Simulation summary

| Formula | Symmetry | Case | Method | Result |
|---|---|---|---|---|
| Pt5TlSi | P4/mmm | neutral Pt interstitial, under +2.25% of biaxial strain in the (001) plane (on the ordered crystal's own axes), 28-atom cell, from the pure elements | PET-OMAD-S (machine-learned potential) | defect formation enthalpy ΔH_f 1.4 eV |
| SiO2 | - | (100) film, about 8 Å thick | HSEsol | calculated VBM–CBM gap 6.4 eV |